At the r2SCAN+rVV10 on rescaled r2SCAN geometries level, the V_Nb–B complex in Nb4N3 (I4/mmm) (the lowest of the inequivalent Nb sites) (remark: not checked against measurements; a site further from the vacancy may bind it more) shows a log₁₀(N_vac/N_host) for a trapped B fraction of 0.5 at T = 100 °C of -2.8, a log₁₀(N_vac/N_host) for a trapped B fraction of 0.5 at T = 400 °C of -2.0 and a log₁₀(N_vac/N_host) for a trapped B fraction of 0.5 at T = 800 °C of -1.6.
At the PBEsol on rescaled r2SCAN geometries level, the V_Ir–B complex in IrO2 (iridium oxide) (P4_2/mnm) (remark: not checked against measurements) shows a log₁₀(N_vac/N_host) for a trapped B fraction of 0.5 at T = 100 °C of -62.4, a log₁₀(N_vac/N_host) for a trapped B fraction of 0.5 at T = 400 °C of -34.9 and a log₁₀(N_vac/N_host) for a trapped B fraction of 0.5 at T = 800 °C of -22.2.
According to r²SCAN, the V_Al–B complex in NbAl3 (niobium trialuminide) (I4/mmm) (the lowest of the inequivalent Al sites) (remark: not checked against measurements) has a log₁₀(N_vac/N_host) for a trapped B fraction of 0.5 at T = 100 °C of -31.2, a log₁₀(N_vac/N_host) for a trapped B fraction of 0.5 at T = 400 °C of -18.0 and a log₁₀(N_vac/N_host) for a trapped B fraction of 0.5 at T = 800 °C of -11.9.